Simulation summary

At the rev-vdW-DF2 level, H2O on the (321) surface of molybdenum precovered with 7.2 chlorine atoms per nm² (in-plane cell area 1.11 nm²) (remark: this method missed its lab check on clean surfaces) shows an energy of adsorption (negative = exothermic) of -0.68 eV and a ΔΔE_ads vs. clean surface (positive = weaker binding) of 0.17 eV. At the RPBE//rev-vdW-DF2 level, adsorbed MoO2Br2 on Si-terminated Mo3Si(110) carrying 16.3 pre-adsorbed O per nm² (in-plane cell area 1.35 nm²) (remark: the same calculation in rev-vdW-DF2 missed its lab check on clean surfaces; the surface itself rearranges; the layer rearranges into a lower form than its reference; it may split as it lands; the layer has a lower arrangement that the search missed; the search may have missed a lower arrangement of the layer; may include a further rebuilding of the surface) shows an energy of adsorption (negative = exothermic) of -1.76 eV.